{"compound": "Al3Ir", "space_group": "C2/m", "method": "GGA-PBEsol", "mean distance from the Ir site to its 12 nearest neighbours [Å]": 2.725}